Calculated properties

According to PBEsol, As2Mn3O2Sr2 (I-4m2, No. 119) (remark: without LO-TO splitting) has a top optical phonon of 474 cm⁻¹. At the rVV10 level, lead bromide (PbBr3) (C2/m, No. 12) (remark: without LO-TO splitting) shows a top optical phonon of 207 cm⁻¹. According to PBEsol, HfNbAg intermetallic (P4/nmm, No. 129) (remark: without LO-TO splitting) has a top optical phonon of 238 cm⁻¹. At the r2SCAN level, AlGaO4Po (I-4m2, No. 119) (remark: without LO-TO splitting) shows a top optical phonon of 815 cm⁻¹.